First-principles data

DFT-r2SCAN predicts that NbCoRuPt in Pmmm has a Co-site μ_spin magnitude (incl. SOC) of 1.63 Bohr magnetons.
DFT-r2SCAN gives Heusler Co2NbSn a Co-site μ_spin magnitude (incl. SOC) of 1.44 Bohr magnetons, a Nb-site μ_spin magnitude (incl. SOC) of 0.20 Bohr magnetons and a total spin magnetic moment with spin-orbit coupling of 2.99 μB per formula unit.
r2SCAN+rVV10 gives triclinic indium neptunium fluoride (In2NpF4) in P-1, no. 2 a Np-site μ_spin magnitude (incl. SOC) of 3.12 Bohr magnetons.
r2SCAN+rVV10 predicts that rhombohedral NbTeSe in R3m, no. 160 has a Nb-site μ_spin magnitude (incl. SOC) of 0.51 Bohr magnetons and a total spin magnetic moment with spin-orbit coupling of 0.85 μB per formula unit.
r2SCAN+U gives perovskite CrPuO3 a Cr-site μ_spin magnitude (incl. SOC) of 2.35 Bohr magnetons, a Pu-site μ_spin magnitude (incl. SOC) of 4.26 Bohr magnetons and a total spin magnetic moment with spin-orbit coupling of 4.85 μB per formula unit.
r2SCAN+rVV10 predicts that monoclinic CdNpO2(TeO3)2 in C2/m, no. 12 has a Np-site μ_spin magnitude (incl. SOC) of 0.75 Bohr magnetons.
DFT-r2SCAN predicts that cubic double perovskite Sr2CrReO6 has a Cr-site μ_spin magnitude (incl. SOC) of 2.19 Bohr magnetons, a Re-site μ_spin magnitude (incl. SOC) of 0.80 Bohr magnetons and a total spin magnetic moment with spin-orbit coupling of 1.05 μB per formula unit.
DFT-r2SCAN predicts that cubic bismuth nickel oxide (Bi12NiO20) in I23, no. 197 has a Ni-site μ_spin magnitude (incl. SOC) of 1.96 Bohr magnetons and a total spin magnetic moment with spin-orbit coupling of 3.99 μB per formula unit.